Calculated properties

With PBE, we obtain for Cu₂InAlS₄ (P3̄m1) (remark: without LO-TO splitting) a top optical phonon of 441 cm⁻¹.
Calculations on HgInGaTe₄ (Ama2) with PBEsol yield a volume of 32.8 Å³ per atom.